According to PBEsol, trigonal AlGeP (P3m1, trigonal) has a bulk modulus B of 80 GPa.
At the PET-OMat-S (machine-learned potential) level, Ti2Ta2CoAl7 (Imm2) (-1% biaxial strain in the (001) plane) shows a mean atomic volume of 15 Å3/atom.